DFT results

crystal & symmetry & case & method & remark & energy of formation [eV per atom] \\
\hline
La0.25Y0.75PtAl & Pnma & random alloy & DFT (r2SCAN) & - & -1.20 \\
PtSiBi & R-3m & - & r²SCAN+rVV10 & - & -0.40 \\
NdTe3 & Cmcm & - & r²SCAN+rVV10 & - & -1.17 \\
Cr0.5Ta0.5Si2 & P6_222 & substitutionally disordered alloy & DFT (r2SCAN) & - & -0.28 \\
Ti0.875V0.125O2 & P4_2/mnm & substitutionally disordered alloy & r²SCAN+U & The cell didn't keep the structure that is given, since the atoms of one kind of site moved 0.10 Å together, so its values are those of a distorted form & -3.18 \\
Ni0.524Mg1.476Si & Fm-3m & substitutionally disordered alloy & DFT (r2SCAN) & The cell didn't keep the structure that is given, since its atoms moved up to 1.8 Å from their sites, so its values are those of a distorted form & -0.12 \\
C4H6DyFO6 & C2/m & - & r²SCAN+rVV10 & - & -1.39 \\
AlAs0.246P0.754 & F-43m & substitutionally disordered alloy & DFT (r2SCAN) & - & -0.71 \\
Cd(H2PO3)2·H2O & P-1 & - & r²SCAN+rVV10 & - & -1.46 \\
Ba2MgC6O6N6 & R-3 & - & DFT (r2SCAN) & - & -1.32 \\
Ti3SbS8 & R-3m & - & r²SCAN+rVV10 & - & -1.16 \\
Sc5Ge2.25Sn0.75 & P6_3/mcm & substitutionally disordered alloy & DFT (r2SCAN) & - & -0.86 \\